Calculated properties

ZrSi/c-BN(001) Schottky junction by r2SCAN meta-GGA → interfacial energy γ 3.00 J/m²
YIn/GaN(000-1) Schottky junction by r2SCAN meta-GGA → interfacial energy γ 0.28 J/m²
TaNi2Ga/GaP(100) Schottky junction by r2SCAN meta-GGA → interfacial energy γ 1.12 J/m²
Y2Au on AlGaAs2(001) by r2SCAN meta-GGA → interfacial energy γ -1.17 J/m²
VPd2 on Ge(111) by r2SCAN meta-GGA → interfacial energy γ 0.10 J/m²
Mo3Si/ZnTe(001) Schottky junction by r2SCAN meta-GGA → interfacial energy γ 1.93 J/m²
HfSi/Si(100) Schottky junction, with interfacial Se by r2SCAN meta-GGA → interfacial energy γ 1.45 J/m²
Y3Au2/AlP(001) Schottky junction by r2SCAN meta-GGA → interfacial energy γ -0.61 J/m²
HfGe2 on SiGe(001) by r2SCAN meta-GGA → interfacial energy γ 1.03 J/m²
TiRh3/AlGaAs2(110) Schottky junction by r2SCAN meta-GGA → interfacial energy γ 0.45 J/m²
Tl/GaSb(110) Schottky junction by r2SCAN meta-GGA → interfacial energy γ 0.50 J/m²
Nb4N5/Si(110) Schottky junction by r2SCAN meta-GGA → interfacial energy γ 0.87 J/m²
Ni5Ga3/SiGe(100) Schottky junction by r2SCAN meta-GGA → interfacial energy γ 0.35 J/m²
Au3In on 3C-SiC(001) by r2SCAN meta-GGA → interfacial energy γ 0.87 J/m²
V3Si/InAlAs2(110) Schottky junction by r2SCAN meta-GGA → interfacial energy γ 1.00 J/m²
NbRh/Si(110) Schottky junction by r2SCAN meta-GGA → interfacial energy γ -0.42 J/m²
Rh/Cd2SeTe(001) Schottky junction by r2SCAN meta-GGA → interfacial energy γ 0.80 J/m²
NiSi/CdSe(10-10) Schottky junction by r2SCAN meta-GGA → interfacial energy γ 1.51 J/m²
Sc2Pt/c-BN(110) Schottky junction by r2SCAN meta-GGA → interfacial energy γ 1.74 J/m²
PtSi/Si(110) Schottky junction, with interfacial P by r2SCAN meta-GGA → interfacial energy γ 0.51 J/m²
Ti5Ge3/InAlAs2(001) Schottky junction by r2SCAN meta-GGA → interfacial energy γ 0.42 J/m²
LaS/6H-SiC(000-1) Schottky junction by r2SCAN meta-GGA → interfacial energy γ 1.99 J/m²
Ru2B3 on Ge(110) by r2SCAN meta-GGA → interfacial energy γ 1.34 J/m²
TiN/CdSe(0001) Schottky junction by r2SCAN meta-GGA → interfacial energy γ 1.26 J/m²
Cr3Si/In2AsP(001) Schottky junction by r2SCAN meta-GGA → interfacial energy γ 1.46 J/m²
Ir/ZnS(110) Schottky junction by r2SCAN meta-GGA → interfacial energy γ 1.80 J/m²
Nb3Sb/4H-SiC(0001) Schottky junction by r2SCAN meta-GGA → interfacial energy γ 1.83 J/m²
Nb3Ir on AlSb(001) by r2SCAN meta-GGA → interfacial energy γ 1.06 J/m²
Hf2Ga on 3C-SiC(001) by r2SCAN meta-GGA → interfacial energy γ 1.41 J/m²
ZrGa/4H-SiC(000-1) Schottky junction by r2SCAN meta-GGA → interfacial energy γ 1.81 J/m²
NiSi/CdZnTe2(110) Schottky junction by r2SCAN meta-GGA → interfacial energy γ 1.35 J/m²
MoP on 4H-SiC(000-1) by r2SCAN meta-GGA → interfacial energy γ 1.39 J/m²